Compound	Symmetry	Case	Theory	Remark	Result
D019 MoCo3	-	-	r²SCAN	-	rms displacement along one axis at 298 K (Mo) 0.056 Å; rms displacement along one axis at 298 K (Co) 0.060 Å
LiH2PO4	Pna21, orthorhombic	-	r²SCAN	-	vibrational free energy (50 K) 147 meV/atom; vibrational free energy (100 K) 145 meV/atom; vibrational free energy (200 K) 139 meV/atom; vibrational free energy (298 K) 129 meV/atom; vibrational free energy (600 K) 70 meV/atom; vibrational free energy (1000 K) -52 meV/atom
YBiSe3	P21/m, monoclinic	-	r²SCAN with spin–orbit coupling	The undoped crystal's own electrons and holes change the coefficient by 10 μV/K or more up to 10¹⁸ per cm³ at 900 K, and the second set's often at heavier doping and lower temperature too. Those values hang on the gap, and on giving electrons and holes the same relaxation time. r2SCAN usually makes a gap too narrow. HSE06 gives these bands a gap of 1.04 eV	undoped Seebeck coefficient with scattering by density of states (600 K) -270 μV/K; undoped Seebeck coefficient with scattering by density of states (900 K) -198 μV/K
Ca3MgMnO6	R-3c, rhombohedral	at 300 K	r²SCAN+U	-	frequency below which heat is carried (50%) 104 cm-1; frequency below which heat is carried (90%) 269 cm-1
Ni2MnGa	I4/mmm, tetragonal	-	r²SCAN	-	mean phonon frequency (Ni) 187 cm-1; mean phonon frequency (Mn) 215 cm-1; mean phonon frequency (Ga) 177 cm-1
Nd2CoMnO6	P21/c, monoclinic	-	r²SCAN+U	-	mean on site force constant (Nd) 199 N/m; mean on site force constant (Co) 208 N/m; mean on site force constant (Mn) 450 N/m; mean on site force constant (O) 177 N/m
zinc-blende InSb	F-43m, cubic	n-type carriers	HSE06 with spin–orbit coupling	-	highest power factor over relaxation time (300 K) 0.39 ×10¹⁰ W/(m K² s); highest power factor over relaxation time (600 K) 2.2 ×10¹⁰ W/(m K² s); highest power factor over relaxation time (900 K) 9.3 ×10¹⁰ W/(m K² s)
SmMnO3	Pnma	at 600 K	r²SCAN+U	-	median free path (heat carriers) 17 nm; median speed (heat carriers) 2.9 km/s; median lifetime (heat carriers) 4.8 ps